DFT results

r2SCAN+rVV10//rev-vdW-DF2 predicts that HCOO/Ir(100) (1.19 nm² cell) has a Ē_f per adsorbate (θ = 0.8 nm⁻², zero of energy: H₂O(g), CH₄(g), H₂(g)) of 1.04 eV, a Ē_f per adsorbate (θ = 2.5 nm⁻², zero of energy: H₂O(g), CH₄(g), H₂(g)) of 1.02 eV, a Ē_f per adsorbate (θ = 3.4 nm⁻², zero of energy: H₂O(g), CH₄(g), H₂(g)) of 0.99 eV, a Ē_f per adsorbate (θ = 5.0 nm⁻², zero of energy: H₂O(g), CH₄(g), H₂(g)) of 1.00 eV, a Ē_f per adsorbate (θ = 6.7 nm⁻², zero of energy: H₂O(g), CH₄(g), H₂(g)) of 0.99 eV and a Ē_f per adsorbate (θ = 7.6 nm⁻², zero of energy: H₂O(g), CH₄(g), H₂(g)) of 1.23 eV. r2SCAN+rVV10//rev-vdW-DF2 gives NH₂ adlayer/Al-terminated D0₂₃-ZrAl₃(110) (1.47 nm² cell) (remark: not checked against measurements; the surface itself rearranges; may be far too high, as forms that rebuild the surface were set aside) an average formation energy per adsorbate at a coverage of 12.2 nm⁻², relative to gas-phase NH₃ and H₂ of -0.70 eV, an average formation energy per adsorbate at a coverage of 14.3 nm⁻², relative to gas-phase NH₃ and H₂ of -0.60 eV and an average formation energy per adsorbate at a coverage of 16.3 nm⁻², relative to gas-phase NH₃ and H₂ of -0.30 eV. RPBE//rev-vdW-DF2 predicts that an adlayer of Me-amd on Al/Cu-terminated θ-CuAl2(101) (1.88 nm² cell, Me-amd: N,N'-dimethylacetamidinate) (remark: not checked against measurements; the surface itself rearranges) has a Ē_f per adsorbate (θ = 1.6 nm⁻², zero of energy: CH₄(g), NH₃(g), H₂(g)) of 4.76 eV, a Ē_f per adsorbate (θ = 3.7 nm⁻², zero of energy: CH₄(g), NH₃(g), H₂(g)) of 5.63 eV and a Ē_f per adsorbate (θ = 4.3 nm⁻², zero of energy: CH₄(g), NH₃(g), H₂(g)) of 6.08 eV. r2SCAN+rVV10//rev-vdW-DF2 predicts that layer of Si adatoms on the (100) surface of Rh (1.16 nm² cell) has an average formation energy per adsorbate at a coverage of 0.9 nm⁻², relative to gas-phase SiH₄ and H₂ of -2.42 eV, an average formation energy per adsorbate at a coverage of 2.6 nm⁻², relative to gas-phase SiH₄ and H₂ of -2.41 eV, an average formation energy per adsorbate at a coverage of 5.2 nm⁻², relative to gas-phase SiH₄ and H₂ of -2.32 eV, an average formation energy per adsorbate at a coverage of 7.7 nm⁻², relative to gas-phase SiH₄ and H₂ of -2.09 eV, an average formation energy per adsorbate at a coverage of 13.8 nm⁻², relative to gas-phase SiH₄ and H₂ of -1.42 eV and an average formation energy per adsorbate at a coverage of 17.2 nm⁻², relative to gas-phase SiH₄ and H₂ of -1.21 eV.